Calculated properties

α-cristobalite SiO2(101) with 4.9 single silanols per nm², surface O atom (bonded to H and Si, and to Hf of the adsorbate; 0.2 Å below the adsorbate-free surface's top heavy atom) beside the adsorbed product of the step O-Hf(MeCp)2(OMe)* + O3 → O-Hf(MeCp)(OMe)(MeCpO3)* (earlier: Hf(MeCp)2Me(OMe) binds at O-H and loses Me as CH4), coverage 0.61 per nm² / r2SCAN on r2SCAN+rVV10 geometries (remark: the product may have lower forms) / ground-state partial charge on O from Bader analysis: -1.45 e / net Bader charge of the core-ionized oxygen atom, core-hole charge included: -0.89 e